DFT results

## surface dissociation AlH2(N(CH3)3)* → AlH2* + N(CH3)3* on Al3Sc(111) with Al/Sc termination
harmonic transition-state theory on r2SCAN+rVV10//rev-vdW-DF2 results
remark: the same calculation in rev-vdW-DF2 missed its lab check on barriers
log10 k_fwd (s⁻¹) at 200 °C: 6.0
log10 k_fwd (s⁻¹) at 300 °C: 7.3
log10 k_fwd (s⁻¹) at 400 °C: 8.3
log10(k_rev/s⁻¹) at 300 °C, per site at unit coverages: 7.7

## zinc-blende InAs (space group F-43m), Bi on In's site
HSE results
remark: a further charge may be stable; this method missed its lab check
lowest stable charge state: 0.00 e

## gas-phase dissociative electron attachment e⁻ + iPr-fmd → (CH3)2CHNCH + NiPr⁻, parent molecule: the neutral radical of the N,N'-diisopropylformamidinato ligand
r2SCAN-D4//ωB97X-D3(BJ) results
remark: not checked against measurements
0 K thermochemical threshold energy: 3.24 eV

## Mo((CH3)3CN)2 adsorbed on Mo(111)
rev-vdW-DF2 results
Bader net charge Q_ads: -1.34 e
ΔΦ_ads at an area of 1.55 nm² per adsorbate: -0.82 eV
highest harmonic vibrational frequency of the adsorbate: 3024 cm^-1

## gas-phase dissociation SiH(OMe)3 → Si(OMe)3 + H
PBE0-D3(BJ)//ωB97X-D3(BJ) results
remark: not checked against measurements
BDE at 0 K: 3.91 eV

## CH3C(CH3)N(ads) → CH3C(CH2)N(ads) + H(ads) on Si-terminated TaSi2(10-12)
rev-vdW-DF2 results
C-H bond length in the transition state (breaking bond): 1.51 Å
absolute value of the transition-state imaginary frequency, frozen slab: 1040 cm^-1
q_ads(TS), net Bader charge: -1.32 e
E_ZPE(TS) − E_ZPE(IS): -0.19 eV

## c-silicon, substitutional Pt dopant adjacent to a substitutional B dopant, charge 0, Cs but nearly C3v symmetry, local vibrational mode: the 2nd highest of 2
r²SCAN results
wave number within the harmonic approximation: 567 cm^-1
harmonic frequency calculated in the 64-atom host supercell with one k-point: 562 cm^-1
harmonic wavenumber ν̃ after ¹¹B → ¹⁰B isotope substitution of the defect boron atom: 587 cm^-1

## ScF3(100) (6-fold coordinated site), reaction Sc* + 3 F* + 3 Hacac(g) → Sc vacancy + Sc(acac)3(g) + 3 HF(g) at a top Sc atom (originally bonded to 6 F), surface unit cell of 1.62 nm²
r2SCAN+rVV10 results
remark: this method missed its lab check on which materials etch; includes a rearrangement of the surface; the vacancy's form may be peculiar to r2SCAN+rVV10
net reaction energy per atom removed: 3.29 eV

## Ge_Al defect 2.1 Å beneath the Al/Ni-terminated (110) surface of NiAl
RPBE on rescaled rev-vdW-DF2 geometries results
remark: the same calculation in rev-vdW-DF2 missed its lab check on pure metals
Ge_Al defect formation energy with chemical potentials from solid Ge and solid Al: 0.97 eV
impurity segregation energy, E(this site) − E(same site type 4.2 Å deep): -0.12 eV

## reaction W(C6H6)* → W(cyclo[CCHCHCHCHCH])* + H* on Si-terminated tetragonal WSi2(112)
optB88-vdW//rev-vdW-DF2 results
remark: this method puts whole depositions too far uphill
ΔE_rxn (species adsorbed separately): -0.28 eV

## tantalum hemicarbide (space group P-3m1), H at a vacancy trap on the C sublattice, H coordinated by 6 Ta
r²SCAN results
QTAIM atomic charge q(H): -0.71 e
V_Bader(H): 5.3 Å³

## aluminum (space group Fm-3m), B at an interstitial site, p(B2H6) = p(H2) = 1 bar, assuming no compound formation
PBEsol on rescaled r2SCAN geometries results
remark: the same calculation in r2SCAN missed its lab check on heats of solution; beyond the dilute limit, so only a formal value
log10 of the boron solubility (atoms per host atom) at 800 °C: -1.2